Q: What does PET-OMAD-S (machine-learned potential) give for AsKLiTl (R3m, no. 160) (in the KLiTlSb lattice)?
A: The isotropic shear modulus μ (Hill approximation) is 7.30 GPa, the VRH-averaged elastic modulus E is 17.91 GPa, the elastic tensor component C$_{11}$ is 24.90 GPa, the elastic tensor component C$_{12}$ is 9.00 GPa, the elastic tensor component C$_{13}$ is 3.27 GPa and the elastic tensor component C$_{33}$ is 19.39 GPa.